Simulation summary

tetragonal CaV₂As₂ (I4/mmm) / r²SCAN / mean Bader charge (Ca): 1.45 e / mean Bader charge (V): 0.84 e / mean Bader charge (As): -1.56 e
La2NiCu3Sb4 (P-4m2) / r²SCAN / mean Bader charge (La): 1.55 e / mean Bader charge (Ni): -0.37 e / mean Bader charge (Cu): -0.19 e / mean Bader charge (Sb): -0.54 e
trigonal PtRu₂O₆ (P3̄m1) / r²SCAN / mean Bader charge (Pt): 1.68 e / mean Bader charge (Ru): 1.80 e / mean Bader charge (O): -0.88 e
alpha-eucryptite (LiAlSiO₄) / r²SCAN / mean Bader charge (Li): 0.90 e / mean Bader charge (Al): 2.58 e / mean Bader charge (Si): 3.33 e / mean Bader charge (O): -1.70 e
CaBe2Ge2-type ThNi₂P₂ / r²SCAN / mean Bader charge (Th): 1.90 e / mean Bader charge (Ni): -0.12 e / mean Bader charge (P): -0.83 e
cubic PtGaSb (F4̄3m) / r²SCAN / mean Bader charge (Pt): -1.15 e / mean Bader charge (Ga): 0.63 e / mean Bader charge (Sb): 0.53 e
orthorhombic Ru₃Ir (Pmmn) / r²SCAN / mean Bader charge (Ru): 0.13 e / mean Bader charge (Ir): -0.40 e
orthorhombic LaTeCl (Pnma) / r2SCAN+rVV10 / mean Bader charge (La): 1.88 e / mean Bader charge (Te): -1.10 e / mean Bader charge (Cl): -0.78 e
monoclinic Tl₃Pu₂Br₈ (C2/m) / r2SCAN+U / mean Bader charge (Tl): 0.69 e / mean Bader charge (Pu): 1.75 e / mean Bader charge (Br): -0.70 e
orthorhombic Mg₂Ag₃Zn (Cmmm) / r²SCAN / mean Bader charge (Mg): 1.56 e / mean Bader charge (Ag): -1.11 e / mean Bader charge (Zn): 0.20 e
tetragonal SrCdGeCl₆ (P4₂nm) / r2SCAN+rVV10 / mean Bader charge (Sr): 1.63 e / mean Bader charge (Cd): 1.25 e / mean Bader charge (Ge): 1.22 e / mean Bader charge (Cl): -0.68 e
BaAu2SnGe (P4/nmm) / r²SCAN / mean Bader charge (Ba): 1.31 e / mean Bader charge (Au): -0.87 e / mean Bader charge (Sn): 0.31 e / mean Bader charge (Ge): 0.12 e
triclinic KGeH₂ (P1) / r²SCAN / mean Bader charge (K): 0.82 e / mean Bader charge (Ge): 0.11 e / mean Bader charge (H): -0.47 e
MgHf3Pt2 (Pmc21) / r²SCAN / mean Bader charge (Mg): 1.54 e / mean Bader charge (Hf): 1.51 e / mean Bader charge (Pt): -3.04 e
C5H3N3O2 (P21/c) / r2SCAN+rVV10 / mean Bader charge (C): 1.03 e / mean Bader charge (H): 0.43 e / mean Bader charge (O): -1.24 e / mean Bader charge (N): -1.32 e
orthorhombic LaYGaAl (Amm2) / r²SCAN / mean Bader charge (La): 1.26 e / mean Bader charge (Y): 1.50 e / mean Bader charge (Ga): -1.98 e / mean Bader charge (Al): -0.78 e